Si(100)-(2×1), with one F on each dimer atom, etch step (*Si)2(*SiF)SiF + HF(g) → (*Si)2SiF2 + *SiHF (HF breaking the Si-Si dimer bond; biaxially strained by +2%), 1.23 nm² cell / transition-state theory on HSE06-D3(BJ)//r2SCAN+rVV10 (remark: r2SCAN+rVV10 missed its lab check on barriers) / log10 of the rate constant of crossing the barrier in s⁻¹ (from the adsorbed state, 25 °C): -13.1 / log10 of the rate constant of crossing the barrier in s⁻¹ (from the adsorbed state, 250 °C): -2.2 / log10 of the rate constant of crossing the barrier in s⁻¹ (from the adsorbed state, 600 °C): 3.7
amorphous SiO₂ with a surface OH density of 4.1 nm⁻², reaction O-H* + O-BH2* → (O)2BH* + H2 (later ligand exchange; following O-H* + BH3 → O-BH2* + H2; the grafted B is bonded to one O and one OH of the surface), slab area 1.45 nm² per cell / transition-state theory on r2SCAN+rVV10 (remark: this method missed its lab check on barriers; one patch of a glass that a learned potential made) / log10 of the rate constant of crossing the barrier in s⁻¹ (100 °C): 0.6 / log10 of the rate constant of crossing the barrier in s⁻¹ (200 °C): 3.2 / log10 of the rate constant of crossing the barrier in s⁻¹ (300 °C): 4.9 / log10 of the rate constant of crossing the barrier in s⁻¹ (400 °C): 6.1